Rb2Pb2O3 (I213) / DFT (r2SCAN) (remark: no self-trapped carrier was found) / E$_{ST}$(h⁺) 0.00 eV
Rb$_2$LiCeF$_6$ (Fm-3m, no. 225) / r²SCAN+U / shear modulus μ 16 GPa / Young's modulus (Y) 42 GPa
CaMg$_2$F$_6$ (C2/m, no. 12) / r²SCAN0 / formation enthalpy -4.03 eV per atom
ScMoGa$_5$Ge (Cmmm, no. 65) / DFT (r2SCAN) / shear modulus μ 69 GPa / Young's modulus (Y) 173 GPa